First-principles data

N12 gives Zr2Ti2As4TeSe3 [C2] (remark: doubtful: it includes the strain energy of another functional's geometry) a formation enthalpy of -0.92 eV/atom.
MS1 predicts that orthorhombic Ti<sub>2</sub>HfSb [Cmcm, orthorhombic] (remark: doubtful: it includes the strain energy of another functional's geometry) has a formation enthalpy of -0.44 eV/atom.
DFT (PBEsol) gives La2SiO5 [P21/c] a formation enthalpy of -3.39 eV/atom.
vdW-DF2 predicts that trigonal Mn<sub>8</sub>Ta<sub>3</sub>Hf [P3m1, trigonal] (remark: doubtful: it includes the strain energy of another functional's geometry) has a formation enthalpy of -0.23 eV/atom.
AM05 gives orthorhombic NiCoGe<sub>2</sub> [Pmn2<sub>1</sub>, orthorhombic] (remark: doubtful: it includes the strain energy of another functional's geometry) a formation enthalpy of -0.28 eV/atom.
r2SCAN+D3(BJ)-ATM gives monoclinic ordered GaP<sub>0.6</sub>As<sub>0.4</sub> [Cm, monoclinic] (remark: doubtful: it includes the strain energy of another functional's geometry) a formation enthalpy of -0.49 eV/atom.
DFT (PBEsol) predicts that orthorhombic AlCuCo<sub>4</sub>Ni<sub>6</sub> [Imm2, orthorhombic] has a formation enthalpy of -0.09 eV/atom.
DFT (PBEsol) predicts that tetragonal ZnPt<sub>4</sub>Co [P4/mmm, tetragonal] has a formation enthalpy of -0.23 eV/atom.
r2SCAN+rVV10 predicts that Ta6W2SeSTe14 [Pm] has a formation enthalpy of -0.35 eV/atom.
MACE-MPA-0 (machine-learned potential) gives tetragonal AgSO<sub>4</sub> [I-4, tetragonal] (remark: doubtful: it relaxed to a cell whose proportions differ from the given one's by over 8%) a formation enthalpy of -1.08 eV/atom.
PET-MAD-S 1.6+D3(BJ) (machine-learned potential) gives a sheet of ZrPtSe4 [C2/m] (1 layer) a formation enthalpy of -0.90 eV/atom.
PET-OMat-S (machine-learned potential) gives RhAg5Au3 [Imm2] a formation enthalpy of 0.01 eV/atom.
MACE-MPA-0 (machine-learned potential) predicts that tetragonal Zn<sub>2</sub>PtTi<sub>5</sub> [I4/mmm, tetragonal] has a formation enthalpy of -0.34 eV/atom.
PET-OMat-S (machine-learned potential) predicts that Ti2Si3C5 [Cm] has a formation enthalpy of -0.11 eV/atom.
PET-OMat-S (machine-learned potential) predicts that Hf3TiTe8 [R-3m] (remark: doubtful: it includes the strain energy of another functional's geometry) has a formation enthalpy of -0.78 eV/atom.
optB88-vdW predicts that triclinic IrTe2 [P-1] (remark: doubtful: it includes the strain energy of another functional's geometry) has a formation enthalpy of -0.09 eV/atom.